* YSc2ZrSb2 (I4mm), neutral Zr vacancy, 30-atom cell: TM density of states within about 0.4 eV of the Fermi level 1.068 states/eV per atom
* tetragonal Ba2IrGaN (P4/mmm, No. 123): LDA density of states within about 0.4 eV of the Fermi level 0.586 states/eV per atom
* tetragonal SrMg6Ag2 (P4/mmm, No. 123), potassium substitutional on strontium, sublattice concentration 1/4: OFR2 density of states within about 0.4 eV of the Fermi level 0.404 states/eV per atom
* D022 titanium trialuminide (I4/mmm, No. 139), bismuth substitutional on aluminum (site 2 of 2), sublattice concentration 1/27: rev-vdW-DF2 density of states within about 0.4 eV of the Fermi level 0.410 states/eV per atom
* rhombohedral Au5In5Sn2Bi3 (R3m, No. 160): r2SCAN-L density of states within about 0.4 eV of the Fermi level 0.415 states/eV per atom
* Hf2Ti3Al2C3 (R-3m): PBEsol density of states within about 0.4 eV of the Fermi level 0.336 states/eV per atom
* rhombohedral Pd6AuSn12 (R-3, No. 148), neutral gold interstitial, 38-atom supercell: r2SCAN (remark: doubtful) density of states within about 0.4 eV of the Fermi level 0.422 states/eV per atom
* orthorhombic Mn2FePd3Ni6 (Amm2, No. 38), neutral nickel vacancy (next to 2 Fe, 2 Mn, 4 Ni and 4 Pd), 24-atom supercell: r2SCAN+rVV10 density of states within about 0.4 eV of the Fermi level 0.586 states/eV per atom, spin polarisation near the Fermi level -48.90 %, net spin moment of the cell 31.25 μB, largest spin moment on one atom 3.936 μB
* tetragonal Ba4LaO5 (I4, No. 79), fluorine substitutional on oxygen (next to 5 Ba and 1 La), sublattice concentration 1/15: r2SCAN density of states within about 0.4 eV of the Fermi level 0.246 states/eV per atom
* monoclinic Mn2Fe4Co3Ni3 (Pm, No. 6): r2SCAN density of states within about 0.4 eV of the Fermi level 0.803 states/eV per atom, spin polarisation near the Fermi level -49.54 %, largest spin moment on one atom 3.385 μB
* trigonal Sr2Au3Al6 (P31m, No. 157): HSE06 density of states within about 0.4 eV of the Fermi level 0.342 states/eV per atom
* orthorhombic TiV3In2 (Amm2, No. 38): r2SCAN density of states within about 0.4 eV of the Fermi level 1.025 states/eV per atom, shear modulus (Hill average) 74.08 GPa, Young's modulus (Hill average) 187.7 GPa, energy of mixing from V2In and Ti2In in the I4/mmm structure 53.84 meV/atom, Poisson's ratio (Hill average) 0.267, longitudinal speed of sound in a polycrystal 5.674 km/s
* tetragonal Ta5Nb3C8 (P4/mmm, No. 123), neutral tantalum vacancy (site 2 of 2), 32-atom supercell: HSE06 density of states within about 0.4 eV of the Fermi level 0.262 states/eV per atom
* triclinic Y4Ni2InSn4 (P-1, No. 2), neutral tin vacancy (3-fold site), 33-atom supercell: vdW-DF-cx density of states within about 0.4 eV of the Fermi level 0.555 states/eV per atom
* tetragonal TiPd2 (I4/mmm, No. 139), tantalum substitutional on palladium, sublattice concentration 1/18: BEEF-vdW density of states within about 0.4 eV of the Fermi level 0.769 states/eV per atom
* Ta4GaC3 (P63/mmc), Si substituting for Ga, 25% Si: HSEsol density of states within about 0.4 eV of the Fermi level 0.265 states/eV per atom
* Sc3GaCN (P-3m1), Cd substituting for Ga, 1 in 6: HSE06 density of states within about 0.4 eV of the Fermi level 0.404 states/eV per atom
* tetragonal Sr2TaNb4O9 (P4/mmm, No. 123), selenium substitutional on oxygen (next to 2 Ta), sublattice concentration 1/18: r2SCAN density of states within about 0.4 eV of the Fermi level 0.212 states/eV per atom
* monoclinic Li2CaY3S6 (C2/m, No. 12): r2SCAN density of states within about 0.4 eV of the Fermi level 0.227 states/eV per atom, shear modulus (Hill average) 40.10 GPa, Young's modulus (Hill average) 98.51 GPa, energy of mixing from CaYS2 and LiYS2 in the R-3m structure -4.159 meV/atom, Poisson's ratio (Hill average) 0.228, longitudinal speed of sound in a polycrystal 5.809 km/s
* tetragonal Hf9In2Al (P4/mmm, No. 123), neutral indium vacancy, 24-atom supercell: OFR2 density of states within about 0.4 eV of the Fermi level 0.918 states/eV per atom
* trigonal NbSn3S8 (P3m1, No. 156), antimony substitutional on sulfur (site 3 of 8), sublattice concentration 1/24: r2SCAN+D3(BJ) density of states within about 0.4 eV of the Fermi level 0.285 states/eV per atom
* Ag4In5 (C2/m), Ga substituting for In (10-fold site), 1 in 15: PBEsol density of states within about 0.4 eV of the Fermi level 0.306 states/eV per atom
* Hf3Nb4C2N5 (Cm): OFR2 density of states within about 0.4 eV of the Fermi level 0.334 states/eV per atom
* orthorhombic La5Ru2Zn (Fmmm, No. 69), barium substitutional on lanthanum (3-fold site), sublattice concentration 1/20: PBEsol density of states within about 0.4 eV of the Fermi level 0.940 states/eV per atom
* FeIr7 (I4/mmm), Cu substituting for Fe, 1 in 4: HSE06 density of states within about 0.4 eV of the Fermi level 0.576 states/eV per atom, spin polarisation near the Fermi level -3.95 %, net spin moment of the cell 4.843 μB, largest spin moment on one atom 3.733 μB
* trigonal In5AlN4As2 (P3m1, No. 156), lead substitutional on indium (site 1 of 5), sublattice concentration 1/15: MS0 density of states within about 0.4 eV of the Fermi level 0.144 states/eV per atom
* orthorhombic In8P7As (Pmmm, No. 47), neutral lithium interstitial, 32-atom supercell: r2SCAN density of states within about 0.4 eV of the Fermi level 0.387 states/eV per atom
* orthorhombic Cs4TlBi3 (Pmm2, No. 25): LDA density of states within about 0.4 eV of the Fermi level 0.458 states/eV per atom
* hexagonal Ni2Sn (P63/mmc, No. 194), palladium substitutional on nickel (11-fold site), sublattice concentration 1/24: PBEsol density of states within about 0.4 eV of the Fermi level 0.594 states/eV per atom
* tetragonal Sc2ZrIr9 (P4/mmm, No. 123), neutral iridium antisite on the scandium site, 24-atom supercell: r2SCAN+D3(BJ)+SOC density of states within about 0.4 eV of the Fermi level 0.735 states/eV per atom
* rhombohedral Ti2RhC (R-3m, No. 166), sulfur substitutional on carbon, sublattice concentration 1/7: r2SCAN+SOC density of states within about 0.4 eV of the Fermi level 0.602 states/eV per atom
* rhombohedral IrNi3Si4 (R3, No. 146): r2SCAN+rVV10 density of states within about 0.4 eV of the Fermi level 0.266 states/eV per atom